First-principles data

reaction Ru(C2H5)Cp(CO)2* → RuCp(CO)2* + C2H5* on Ru(0001) precovered with 10.1 O per nm², supercell area of 1.59 nm² by rev-vdW-DF2 -> length of the breaking Ru-C bond in the transition state 2.98 Å, magnitude of the imaginary vibrational wavenumber at the saddle point, slab kept rigid 42 1/cm, Bader charge on the adsorbate in the transition state (net) 0.64 e, ΔE_ZPE‡ for the forward reaction -0.02 eV